monoclinic CsNaZnS2 (space group C2/c) (under uniaxial strain of -3% in the [100] direction) was studied in DFT (PBEsol), where its calculated smallest valence-to-conduction band gap at the same k-point equals 2.444 eV.

Within WC, hexagonal GeCN2 (space group P6_3/mmc) is found to have a cell volume per atom of 13 Å3/atom.

Within HSE06 hybrid DFT, monoclinic SnAsO4F (space group C2/m) is found to have an average nearest-neighbor distance at the 8-coordinate Sn site of 2.369 angstrom.

Within PET-OMat-S (machine-learned potential), Ba4NiAgO8 (space group Cmmm) (+1% uniaxial strain along [100]) is found to have a strain energy of 0.555 meV/atom and an axial stress under uniaxial loading (tensile positive) of 1.108 GPa.